compound	case	theory	remark	result
boron-doped wurtzite Al$_{0.67}$Sc$_{0.33}$N (8.33% of cation sites)	(0001) film at +3% biaxial strain, one quasi-random Al28Sc16B4N48 cell	r2SCAN+rVV10	not checked against measurements	v$_L$ along c at constant D 8.04 km s⁻¹
wurtzite CoO(0001) with 5.7 bridging OH per nm² (a model of cobalt's native oxide)	reaction Ru(EtCp)2 → Ru(EtCp)* + EtCp* (Ru(EtCp)2 = bis(ethylcyclopentadienyl)ruthenium), 1.40 nm² cell, gas at 10 Pa	transition-state theory on rev-vdW-DF2//r2SCAN+rVV10	this method missed its lab check on sticking probabilities; a lower path may exist; the product can fall back, so it assumes a further step that takes 1 s; the saddle covers only part of the step; this method nearly closes the oxide's gap; with estimated vibrations	log10 of the net rate per site in s⁻¹ at 150 °C, ignoring competing reactions -24.6; log10 of the net rate per site in s⁻¹ at 250 °C, ignoring competing reactions -22.6; log10 of the net rate per site in s⁻¹ at 350 °C, ignoring competing reactions -21.3; log10 of the net rate per site in s⁻¹ at 450 °C, ignoring competing reactions -20.3
*CH$_2$C(O)NC + *O → *CHC(O)NC + *OH on Ru(10$\bar{1}$5)	-	rev-vdW-DF2	-	C-H bond length in the transition state (breaking bond) 1.56 Å; H-O separation at the saddle point for the nascent bond 1.14 Å; TS imaginary mode frequency with a frozen slab (absolute value) 1076 cm-1; net atomic Bader charges summed over the adsorbate in the transition state -2.02 e; ZPVE correction to the forward barrier height -0.16 eV
amorphous GaZnO_x (Ga/Zn = 1/5)	metal with the most spin at an O vacancy (charge +1)	HSE06 on r2SCAN geometries	not checked against measurements; a learned potential made the glass; this method's Ga and In couplings were 30 to 70% too small in two measured radicals; the isotropic part lacks core polarization; such forms are almost never the stable ones; some sites aren't minima in HSE06	isotropic ⁶⁹Ga hyperfine coupling (mean over 16 sites where that is Ga) 1366 MHz; isotropic ⁶⁹Ga hyperfine coupling (lowest of 16 sites where that is Ga) 503 MHz; isotropic ⁶⁹Ga hyperfine coupling (highest of 16 sites where that is Ga) 2111 MHz; scatter (1σ) of the isotropic ⁶⁹Ga hyperfine coupling (over 16 sites where that is Ga) 525 MHz
α-cristobalite SiO2(101) with 4.9 single silanols per nm²	O atom (in C13H17HfO; bonded to C and Hf; accepting 2 H bonds from O) of the adsorbed product of the step O-H* + Hf(MeCp)2Me(OMe) → O-Hf(MeCp)2(OMe)* + CH4, coverage 0.61 per nm²	HSE06 ΔSCF on r2SCAN+rVV10 geometries	not checked against measurements; the product may have lower forms	core-level O 1s binding-energy shift (relative to O bonded to C and Hf in gaseous Hf(MeCp)2Me(OMe)) 0.70 eV
Hf$_2$PbC MAX phase	r2SCAN structure	LAK	-	(ρ₀λ)_a, constant mean free path 9.79 ×10⁻¹⁶ Ω m²; ρλ along the c axis at constant λ 40.6 ×10⁻¹⁶ Ω m²; constant-mean-free-path ρλ (harmonic mean over the three principal axes) 13.1 ×10⁻¹⁶ Ω m²
gas-phase AlI$_2$ fragmenting into AlI and atomic iodine	-	B2GP-PLYP-D3(BJ)//ωB97X-D3(BJ)	not checked against measurements	bond dissociation energy (BDE) at 0 K 1.70 eV
gas-phase reaction [BMe2(NEt2)]2 → 2 BMe2(NEt2)	-	CCSD(T)//PBE0-D3(BJ)	not checked against measurements	dissociation enthalpy at 298 K 26.6 kJ mol⁻¹